DFT results

We ran r²SCAN on Zr2TiPt4Sb4 (I-42m) and found that its EFG tensor eigenvalue V_zz for Zr is -0.79 ×10²¹ V/m², its EFG asymmetry parameter η at the Zr site is 0.00, its magnitude of C_Q(Zr) is 3.37 MHz, its highest NQR transition frequency for Zr is 1.01 MHz, its EFG tensor eigenvalue V_zz for Ti is -1.08 ×10²¹ V/m² and its EFG asymmetry parameter η at the Ti site is 0.00.
We ran r²SCAN on Mn6Zn2CN (#123) and found that its imaginary part of the interband dielectric function at 3 eV is 12 and its imaginary part of the interband dielectric function at 5 eV is 7.9.
When Au2InAl (P21/m) is calculated with r²SCAN (remark: metallic, and in good metals electrons carry most of the heat), the ratio of bulk to shear moduli (K/G) is 4.45, the longitudinal speed of sound is 3.28 km/s, the shear sound velocity is 1.37 km/s, the mean sound speed is 1.54 km/s, the T_Debye is 172 K and the minimum lattice contribution to the thermal conductivity is 0.47 W/(m K).
We ran r²SCAN on ZrTi2Ni6 (#2) and found that its average partial charge on zirconium by Bader partitioning is 1.47 e, its average partial charge on titanium by Bader partitioning is 1.38 e and its average partial charge on nickel by Bader partitioning is -0.70 e.